{"formula": "Mo(CO)6 adsorbate on a clean amorphous InGaZnO4 substrate", "case": "molecularly adsorbed at 0.86 per nm²", "xc": "r²SCAN+rVV10", "remark": "one small patch, and a learned potential made the glass", "closest bonding distance of adsorbate O to surface Zn [angstrom]": 2.25, "largest change in Mo-C bond length on adsorption [angstrom]": -0.042, "largest change in C-O bond length on adsorption [angstrom]": 0.018}
{"formula": "baddeleyite (zirconium(IV) oxide)", "case": "Li incorporated on the Zr sublattice, spin state with total moment 0 μB for defect charge -1 and 1 μB for defect charge -2", "xc": "HISS", "remark": "one charge is never the lowest (negative U); this method missed its lab check", "(-/2-) thermodynamic transition level above the valence band edge [eV]": 2.62, "(-/2-) thermodynamic transition level below the conduction band edge [eV]": 3.52}
{"formula": "amorphous In-Ga-Zn oxide (In:Ga:Zn = 5:1:3)", "case": "In atom (bonded to 6 O; 3.36 Å from the defect) at interstitial H (charge -1; as H on metal; nearest metals In at 1.8 Å, In at 2.1 Å, Zn at 2.3 Å, In at 3.2 Å and In at 3.3 Å)", "xc": "r²SCAN", "remark": "such values missed their lab check, which had only other elements; a learned potential made the glass; usually not the lowest form at this charge; includes a lasting rearrangement of the glass", "¹¹⁵In NQCC (C_Q) [MHz]": 278, "quadrupole asymmetry parameter η": 0.29}
{"formula": "a free-standing (001) film of 6 cation layers cut from tetragonal (P42/nmc) HfO2", "case": "indexed on a 3.6 × 3.6 × 5.2 Å cell, with 2 × (O replaced by NH) on each face per 25 Å² cell", "xc": "r²SCAN on r²SCAN+rVV10 geometries", "remark": "not checked against measurements", "total energy of the corresponding bulk phase relative to the bulk m-phase (P21/c) [meV per cation]": 147.5}